First-principles data

Formula; Space group; System; Theory; Theoretical photon energy of the first bright exciton (counted from G0W0's gap) [eV]
molybdenum oxide MoO3; #26; gap: G0W0; the Bethe-Salpeter equation (on r2SCAN's bands, from G0W0's gap); 3.15
calcium oxide CaO2; #15; gap: G0W0; the Bethe-Salpeter equation (on r2SCAN's bands, from G0W0's gap); 6.00
BaTeF6; #4; gap: G0W0; the Bethe-Salpeter equation (on r2SCAN's bands, from G0W0's gap); 6.14